First-principles data

[r²SCAN] wurtzite AlN with Zn on 8.33% of the cation sites and Si on 8.33% of the cation sites, (0001) film at +3% biaxial strain, one quasi-random Al40Zn4Si4N48 cell (remark: the same calculation in r2SCAN+rVV10 missed its lab check): basal-plane high-frequency permittivity ε_∞,11, 3 ∥ c = 4.41, ε∞ (E ∥ c) = 4.56
[GGA-PBEsol] Zn-Zr co-doped wurtzite GaN with 8.33% Zn and 8.33% Zr on the cation sites, (0001) film, equibiaxial strain 0%, one SQS realization, cell contents Ga40Zn4Zr4N48 (remark: the same calculation in r2SCAN+rVV10 missed its lab check): basal-plane high-frequency permittivity ε_∞,11, 3 ∥ c = 6.28, ε∞ (E ∥ c) = 6.55
[GGA-PBEsol] wurtzite AlN with Ga on 12.5% of the cation sites and Lu on 12.5% of the cation sites, stress-free, one quasi-random Al36Ga6Lu6N48 cell (remark: the same calculation in r2SCAN+rVV10 missed its lab check): basal-plane high-frequency permittivity ε_∞,11, 3 ∥ c = 5.09, ε∞ (E ∥ c) = 5.29
[GGA-PBEsol] Ca-Si co-doped wurtzite Al0.67Sc0.33N with 8.33% Ca and 8.33% Si on the cation sites, zero external stress, random alloy modelled by one Al24Sc16Si4Ca4N48 SQS (remark: the same calculation in r2SCAN+rVV10 missed its lab check): basal-plane high-frequency permittivity ε_∞,11, 3 ∥ c = 5.55, ε∞ (E ∥ c) = 5.81
[GGA-PBEsol] Mg-Ti co-doped wurtzite GaN with 16.7% Mg and 16.7% Ti on the cation sites, zero external stress, random alloy modelled by one Ga32Mg8Ti8N48 SQS (remark: the same calculation in r2SCAN+rVV10 missed its lab check): basal-plane high-frequency permittivity ε_∞,11, 3 ∥ c = 6.33, ε∞ (E ∥ c) = 6.61
[GGA-PBEsol] Ca-Ti co-doped wurtzite AlN with 8.33% Ca and 8.33% Ti on the cation sites, (0001) film, equibiaxial strain +3%, one SQS realization, cell contents Al40Ca4Ti4N48 (remark: the same calculation in r2SCAN+rVV10 missed its lab check): basal-plane high-frequency permittivity ε_∞,11, 3 ∥ c = 5.24, ε∞ (E ∥ c) = 5.59
[r2SCAN+rVV10] wurtzite GaN containing 8.33 at.% gadolinium relative to total cations, (0001) film, equibiaxial strain 0%, one SQS realization, cell contents Ga44Gd4N48 (remark: this method missed its lab check): basal-plane high-frequency permittivity ε_∞,11, 3 ∥ c = 5.65, ε∞ (E ∥ c) = 5.79
[GGA-PBEsol] wurtzite Al0.67Sc0.33N with Ca on 4.17% of the cation sites and Si on 4.17% of the cation sites, stress-free, one quasi-random Al28Sc16Si2Ca2N48 cell (remark: the same calculation in r2SCAN+rVV10 missed its lab check): basal-plane high-frequency permittivity ε_∞,11, 3 ∥ c = 5.47, ε∞ (E ∥ c) = 5.74